Within r2SCAN ΔSCF on r2SCAN+rVV10 geometries, a C atom (bonded to 3 H and C; one of 2 alike) of intact adsorbed AlMe2(OiPr) on β-Si3N4(0001) carrying 6.0 F nm⁻² and 6.0 NH nm⁻² (coverage = 0.67/nm2) (remark: its lab check passed, but had no case like this; at best metastable, as a reacted form is lower) is found to have a BE(C 1s) relative to E_vac of the surface prior to adsorption (single-line experimental calibration) of 289.51 eV.
Within r2SCAN ΔSCF on r2SCAN+rVV10 geometries, a C atom (in C11H10Co2O5; bonded to O and Co; one of 5 alike) of the adsorbed product of the step CCTBA → CO* + C11H10Co2O5* (CCTBA dissociates at its Co-C bond) on bare Al(111) (coverage 0.91 per nm²) (remark: its lab check passed, but had no case like this; the product may have lower forms) is found to have an E_B(C 1s) (E_F = 0, calibrated to one experimental line) of 286.59 eV.
A C atom (in CO; bonded to O, and to Pt of the surface) of reacted Mo(CO)6 (split into C5MoO5 (on Pt) and CO (on Pt)) on bare Pt(111) (coverage 0.94 per nm²) was studied in r2SCAN ΔSCF on r2SCAN+rVV10 geometries (remark: its lab check passed, but had no case like this; other products may be lower), where its E_B(C 1s) (E_F = 0, calibrated to one experimental line) equals 286.64 eV.
A C atom (in C4H12NSi; bonded to 2 H, N and C; one of 2 alike) of the adsorbed product of the step SiH2(NEt2)2 → SiH2(NEt2)* + NEt2* on clean (-111)-oriented monoclinic HfO2 surface (coverage = 0.76/nm2) was studied in r2SCAN ΔSCF on r2SCAN+rVV10 geometries (remark: its lab check passed, but had no case like this; the product may have lower forms), where its BE(C 1s) relative to E_vac of the surface prior to adsorption (single-line experimental calibration) equals 291.22 eV.
A C atom (in C3H10NOSn; bonded to 3 H and N; one of 2 alike) of the adsorbed product of the step O-SnMe(NMe2)2* + H2O → O-SnMe(NMe2)(OH)* + HNMe2 (earlier: SnMe(NMe2)3 binds at O-H and loses NMe2 as HNMe2) on amorphous InGaZnO4 surface at a coverage of 6.9 OH per nm² (coverage = 0.86/nm2) was studied in r2SCAN ΔSCF on r2SCAN+rVV10 geometries (remark: its lab check passed, but had no case like this; one small patch, and a learned potential made the glass; the surface is metastable, as it has a lower form; the product may have lower forms), where its BE(C 1s) relative to E_vac of the surface prior to adsorption (single-line experimental calibration) equals 290.67 eV.
Within PBEsol ΔSCF on r2SCAN+rVV10 geometries, a C atom (bonded to 3 F, and to Mo of the surface) of intact adsorbed CF3 on bare Mo(110) (coverage 0.89 per nm²) (remark: its lab check passed, but had no case like this) is found to have an E_B(C 1s) (E_F = 0, calibrated to one experimental line) of 289.67 eV.
A C atom (bonded to O and 3 C) of intact adsorbed tBuOH on clean Ru(0001) (coverage = 0.99/nm2) was studied in r2SCAN ΔSCF on r2SCAN+rVV10 geometries (remark: its lab check passed, but had no case like this), where its E_B(C 1s) (E_F = 0, calibrated to one experimental line) equals 286.86 eV.
Within PBEsol ΔSCF on r2SCAN+rVV10 geometries, a C atom (in a molecule with no bond to the surface; bonded to 2 H and 2 C; one of 2 alike) of intact adsorbed BuPO3H2 on hydroxylated α-Al2O3(0001) (15.3 bridging OH/nm²) (coverage = 0.73/nm2) (remark: its lab check passed, but had no case like this) is found to have a BE(C 1s) relative to E_vac of the surface prior to adsorption (single-line experimental calibration) of 289.81 eV.